Relaxed structures from a DFT study of the reaction O-H* + O-ZrBr3* → (O)2ZrBr2* + HBr (later ligand exchange; following O-H* + ZrBr4 → O-ZrBr3* + HBr; the grafted Zr is bonded to two O and one OH of the surface) on hydroxylated monoclinic ZrO2(-111), with 4.5 bridging OH per nm²

They can include metastable forms and reference structures, such as a clean host or a free molecule. Learned potentials proposed many of the starting structures, and made any amorphous part.

A slab (Br2H10O78Zr37), relaxed in r2SCAN+rVV10 with the first 45 atoms held:
127
Lattice="11.9703 0 0 -4.9808 11.1149 0 0 0 27.5" pbc="T T F"
H 0.136 2.003 6.001
H 6.455 5.707 6.001
H 0.808 9.414 6
H 7.439 2.71 6.131
H 1.79 6.416 6.131
H -3.862 10.115 6.135
O -0.314 2.757 6.399
O 6.005 6.461 6.4
O 0.357 10.167 6.4
O 7.946 3.331 6.665
O 2.297 7.037 6.664
O -3.355 10.739 6.665
O 10.665 0.424 7.316
O 5.014 4.129 7.315
O -0.636 7.834 7.316
O 4.15 0.677 7.63
O 8.146 0.699 7.563
Zr 9.684 2.355 7.648
O -1.501 4.382 7.631
O 2.496 4.404 7.561
Zr 4.033 6.059 7.648
O -3.154 8.109 7.562
O 4.819 8.087 7.63
Zr -1.617 9.764 7.648
Zr 3.741 2.632 8.046
Zr -1.91 6.337 8.046
Zr 4.411 10.042 8.046
Zr 6.226 0.108 8.101
Zr 0.575 3.813 8.1
Zr 6.894 7.518 8.101
O 1.75 2.014 8.175
O 8.07 5.719 8.178
O 2.42 9.424 8.178
Zr 0.501 0.4 8.405
Zr 6.821 4.106 8.405
Zr 1.17 7.811 8.405
O 5.89 2.14 8.743
O 0.24 5.845 8.743
O 6.559 9.55 8.743
O -0.659 2.231 9.026
O 5.661 5.936 9.027
O 0.01 9.641 9.027
O 8.57 3.07 9.241
O 2.919 6.775 9.241
O -2.731 10.48 9.24
O 3.796 3.024 9.993
O -1.848 6.716 9.997
O 4.475 10.466 9.97
O 6.678 0.194 10.295
O 1.036 3.904 10.319
O 7.353 7.589 10.313
O 0.243 0.316 10.538
O 6.574 4.037 10.541
O 0.908 7.72 10.544
Zr 5.558 2.039 10.84
Zr 6.218 9.439 10.844
Zr -0.094 5.731 10.863
O 4.246 0.47 11.008
O -1.413 4.171 11.009
O 4.909 7.872 10.987
Zr 0.39 9.744 11.134
Zr -0.256 2.324 11.152
Zr 6.034 6.047 11.173
Zr 8.617 3.559 11.275
Zr 2.966 7.265 11.259
Zr -2.685 10.976 11.261
O 4.088 5.441 11.429
O -1.548 9.13 11.431
O 9.767 1.741 11.484
Zr 8.414 0.175 11.557
Zr 2.768 3.859 11.615
Zr -2.872 7.562 11.586
O 1.815 1.873 11.886
O 8.097 5.58 11.925
O 2.441 9.305 11.872
O 7.295 2.008 12.078
O 1.652 5.705 12.124
O -4.002 9.376 12.07
O 5.114 10.239 12.404
O 4.598 2.937 12.456
O -1.11 6.593 12.489
O -0.101 3.02 13.111
O 0.469 10.284 13.149
O 6.11 6.568 13.203
O 3.337 7.381 13.39
O -2.295 11.018 13.37
O 8.965 3.688 13.476
O 8.14 0.122 13.688
O 2.466 3.762 13.717
O -3.172 7.508 13.715
O 0.157 0.245 13.765
Zr 2.212 9.217 14.032
Zr 1.548 1.719 14.092
Zr 7.838 5.524 14.073
Zr 2.137 5.822 14.333
O 0.908 7.65 14.258
Zr -3.629 9.545 14.267
Zr 5.257 10.775 14.316
Zr 7.82 2.088 14.395
Zr 4.605 3.29 14.396
Zr -1.078 7.048 14.432
O 6.638 3.876 14.476
Zr -1.168 3.65 14.621
O 6.449 9.003 14.75
Zr -0.637 10.937 14.675
O 9.913 1.702 14.839
O 0.202 5.292 14.836
O 4.195 5.251 14.798
Zr 4.963 7.322 14.778
O 5.818 1.425 14.905
O 3.389 1.729 14.993
O -1.581 9.053 15.029
O -2.312 5.467 15.131
O 4 9.241 15.073
O 0.411 2.627 15.701
O 6.704 6.406 15.75
O 1.179 10.079 15.679
O -3.464 11.049 15.789
O 3.044 6.924 16.008
O 7.848 1.804 16.419
H 0.229 1.942 16.354
H 6.568 5.784 16.472
H 2.639 7.66 16.485
H -2.901 11.035 16.573
Zr 6.629 0.436 16.911
Br 4.266 0.791 17.905
Br 2.973 10.202 18.629

A slab (Br2H10O78Zr37), relaxed in r2SCAN+rVV10 with the first 45 atoms held:
127
Lattice="11.9703 0 0 -4.9808 11.1149 0 0 0 27.5" pbc="T T F"
H 0.136 2.003 6.001
H 6.455 5.707 6.001
H 0.808 9.414 6
H 7.439 2.71 6.131
H 1.79 6.416 6.131
H -3.862 10.115 6.135
O -0.314 2.757 6.399
O 6.005 6.461 6.4
O 0.357 10.167 6.4
O 7.946 3.331 6.665
O 2.297 7.037 6.664
O -3.355 10.739 6.665
O 10.665 0.424 7.316
O 5.014 4.129 7.315
O -0.636 7.834 7.316
O 4.15 0.677 7.63
O 8.146 0.699 7.563
Zr 9.684 2.355 7.648
O -1.501 4.382 7.631
O 2.496 4.404 7.561
Zr 4.033 6.059 7.648
O -3.154 8.109 7.562
O 4.819 8.087 7.63
Zr -1.617 9.764 7.648
Zr 3.741 2.632 8.046
Zr -1.91 6.337 8.046
Zr 4.411 10.042 8.046
Zr 6.226 0.108 8.101
Zr 0.575 3.813 8.1
Zr 6.894 7.518 8.101
O 1.75 2.014 8.175
O 8.07 5.719 8.178
O 2.42 9.424 8.178
Zr 0.501 0.4 8.405
Zr 6.821 4.106 8.405
Zr 1.17 7.811 8.405
O 5.89 2.14 8.743
O 0.24 5.845 8.743
O 6.559 9.55 8.743
O -0.659 2.231 9.026
O 5.661 5.936 9.027
O 0.01 9.641 9.027
O 8.57 3.07 9.241
O 2.919 6.775 9.241
O -2.731 10.48 9.24
O 3.786 3.006 9.997
O -1.842 6.701 9.991
O 4.472 10.429 9.989
O 6.668 0.188 10.31
O 1.042 3.903 10.322
O 7.352 7.593 10.309
O 0.251 0.31 10.538
O 6.559 4.023 10.541
O 0.91 7.723 10.549
Zr 6.205 9.439 10.842
Zr 5.544 2.047 10.87
Zr -0.077 5.725 10.86
O -1.409 4.177 11.024
O 4.913 7.887 11.032
O 4.244 0.457 11.062
Zr -0.266 2.335 11.118
Zr 6.035 6.037 11.175
Zr 0.408 9.737 11.161
Zr -2.667 10.954 11.25
Zr 8.609 3.543 11.273
Zr 2.959 7.28 11.277
O 9.757 1.741 11.428
O 4.085 5.449 11.413
O -1.575 9.12 11.419
Zr 8.421 0.169 11.578
Zr 2.804 3.867 11.631
Zr -2.869 7.523 11.559
O 1.789 1.852 11.885
O 8.094 5.553 11.899
O 2.463 9.312 11.88
O 7.297 1.986 12.065
O 1.653 5.712 12.127
O -4.024 9.367 12.096
O 4.56 2.924 12.482
O -1.094 6.603 12.474
O 5.277 10.372 12.463
O -0.168 2.892 13.114
O 6.102 6.53 13.187
O 0.416 10.137 13.183
O 3.291 7.395 13.409
O -2.422 10.99 13.419
O 8.945 3.647 13.472
O 8.141 0.083 13.67
O 2.419 3.763 13.72
O -3.196 7.416 13.663
Zr 1.515 1.77 14.021
Zr 7.79 5.461 14.07
Zr 2.164 9.24 14.113
Zr -3.652 9.401 14.179
Zr 2.11 5.832 14.339
Zr 7.769 2.038 14.383
O 6.596 3.829 14.393
Zr -1.107 6.992 14.426
O 0.872 7.635 14.387
Zr 5.25 10.731 14.419
O 0.301 0.15 14.547
Zr 4.544 3.278 14.51
Zr -1.217 3.61 14.635
O 0.148 5.248 14.75
O 4.16 5.267 14.71
O 6.451 8.87 14.735
Zr -0.705 10.928 14.718
O 5.721 1.401 14.759
Zr 4.946 7.279 14.779
O 9.896 1.665 14.852
O 3.256 1.689 14.994
O -1.742 9.014 15.045
O -2.346 5.429 15.134
O 4.02 9.228 15.116
O 0.42 2.686 15.699
O 1.275 10.175 15.71
O 6.634 6.28 15.755
O 3.044 6.883 16.026
O 7.774 1.717 16.35
H 0.245 2.023 16.375
H 6.397 5.57 16.37
H 2.627 7.604 16.514
O 4.123 0.043 16.835
Zr 6.245 0.714 16.925
Br 5.009 3.199 17.347
H -0.855 10.314 17.306
Br 1.807 10.822 19.202

A slab (Br2H10O78Zr37), relaxed in r2SCAN+rVV10 with the first 45 atoms held:
127
Lattice="11.9703 0 0 -4.9808 11.1149 0 0 0 27.5" pbc="T T F"
H 0.136 2.003 6.001
H 6.455 5.707 6.001
H 0.808 9.414 6
H 7.439 2.71 6.131
H 1.79 6.416 6.131
H -3.862 10.115 6.135
O -0.314 2.757 6.399
O 6.005 6.461 6.4
O 0.357 10.167 6.4
O 7.946 3.331 6.665
O 2.297 7.037 6.664
O -3.355 10.739 6.665
O 10.665 0.424 7.316
O 5.014 4.129 7.315
O -0.636 7.834 7.316
O 4.15 0.677 7.63
O 8.146 0.699 7.563
Zr 9.684 2.355 7.648
O -1.501 4.382 7.631
O 2.496 4.404 7.561
Zr 4.033 6.059 7.648
O -3.154 8.109 7.562
O 4.819 8.087 7.63
Zr -1.617 9.764 7.648
Zr 3.741 2.632 8.046
Zr -1.91 6.337 8.046
Zr 4.411 10.042 8.046
Zr 6.226 0.108 8.101
Zr 0.575 3.813 8.1
Zr 6.894 7.518 8.101
O 1.75 2.014 8.175
O 8.07 5.719 8.178
O 2.42 9.424 8.178
Zr 0.501 0.4 8.405
Zr 6.821 4.106 8.405
Zr 1.17 7.811 8.405
O 5.89 2.14 8.743
O 0.24 5.845 8.743
O 6.559 9.55 8.743
O -0.659 2.231 9.026
O 5.661 5.936 9.027
O 0.01 9.641 9.027
O 8.57 3.07 9.241
O 2.919 6.775 9.241
O -2.731 10.48 9.24
O 3.795 3.026 10.001
O -1.844 6.71 9.997
O 4.478 10.47 9.965
O 6.673 0.201 10.301
O 1.047 3.904 10.327
O 7.35 7.587 10.304
O 0.244 0.316 10.537
O 6.572 4.036 10.539
O 0.911 7.722 10.548
Zr 6.215 9.434 10.839
Zr 5.545 2.054 10.861
Zr -0.082 5.727 10.861
O 4.245 0.469 11.018
O -1.405 4.172 10.997
O 4.9 7.875 10.97
Zr 0.389 9.748 11.139
Zr -0.248 2.322 11.154
Zr 6.028 6.046 11.169
Zr 8.626 3.569 11.26
Zr 2.963 7.278 11.268
Zr -2.687 10.973 11.255
O 4.083 5.451 11.437
O -1.552 9.125 11.424
Zr 8.413 0.169 11.541
O 9.773 1.742 11.487
Zr 2.784 3.85 11.644
Zr -2.875 7.555 11.576
O 1.825 1.866 11.896
O 8.096 5.579 11.912
O 2.421 9.325 11.889
O 7.311 2.016 12.081
O 1.655 5.707 12.144
O -4.012 9.364 12.058
O 5.103 10.219 12.401
O 4.592 2.936 12.482
O -1.1 6.592 12.489
O -0.08 3.031 13.103
O 6.122 6.613 13.177
O 0.434 10.256 13.179
O 3.308 7.429 13.396
O -2.322 10.982 13.355
O 9.008 3.707 13.452
O 8.148 0.136 13.669
O 0.14 0.241 13.737
O -3.183 7.499 13.698
O 2.464 3.746 13.764
Zr 1.556 1.697 14.102
Zr 7.824 5.534 14.065
Zr 2.186 9.268 14.085
Zr -3.671 9.525 14.24
Zr 7.887 2.113 14.309
Zr 2.137 5.846 14.326
O 0.901 7.681 14.346
Zr 5.245 10.78 14.304
O 6.653 3.875 14.369
Zr -1.086 7.027 14.43
Zr 4.58 3.332 14.469
Zr -1.141 3.663 14.612
O 4.192 5.311 14.686
Zr -0.727 10.833 14.69
O 5.828 1.481 14.815
O 9.94 1.715 14.793
O 0.202 5.297 14.83
Zr 4.956 7.34 14.757
O 6.428 9.002 14.754
O 3.408 1.662 14.993
O -1.634 9.015 15.024
O -2.316 5.466 15.128
O 3.989 9.262 15.104
O 0.42 2.623 15.7
O 6.65 6.354 15.739
O 1.208 10.245 15.72
O -3.488 11.042 15.752
O 3.061 6.896 16.019
O 7.929 1.71 16.372
H 0.245 1.952 16.369
H 6.415 5.647 16.36
H 2.621 7.62 16.479
H -2.925 11.024 16.54
Zr 6.256 0.927 16.679
Br 5.14 3.375 17.337
Br -0.925 10.979 17.886
